When cubic Rb$_2$SnBr$_6$ (under biaxial strain of +1.5% in the (110) plane) is calculated with PBEsol, the density ρ is 4.169 g/cm3, the average nearest-neighbor distance ⟨d$_{NN}$⟩ is 2.865 Å, the shortest Rb nearest-neighbour distance is 3.725 Å, the maximum first-shell Rb–neighbour separation r$_{max}$ is 3.814 Å and the out-of-plane strain ε$_⊥$ for the (110) orientation is -0.884 %.

We ran MS2 on Pb2SiC (P-6m2) and found that its mean density of states in a window of roughly ±0.2 eV centred on E$_F$ is 0.654 states/eV per atom.

We ran r2SCAN on hexagonal MgZn (#187) (remark: doubtful: it includes the strain energy of another functional's geometry) and found that its ΔE (vs. P63/mmc phase) is 92.40 meV per atom.

When trigonal GeSiCSn (#156) is calculated with r2SCAN, the mean density of states in a window of roughly ±0.4 eV centred on E$_F$ is 0.280 states/eV per atom.

We ran PBE on TiAgAl2 (P3m1) and found that its density ρ is 5.180 g/cm3, its average nearest-neighbor distance ⟨d$_{NN}$⟩ is 2.817 Å, its unit-cell edge length a is 2.896 Å, its unit-cell edge length c is 9.254 Å and its average of the 12 shortest interatomic distances from the Ag site is 2.898 Å.

When a sheet of Sb$_2$SeTe$_2$ is calculated with PBEsol, the calculated band gap is 0.6 eV.

When GaAl3O6 (Cm) is calculated with LDA, the m$_e$* is 0.34 m₀.

We ran PBEsol on ZrTaNb4N6 (P3m1) (+1.5% biaxial strain in the (0001) plane) and found that its out-of-plane strain ε$_⊥$ for the (0001) orientation is -0.772 %.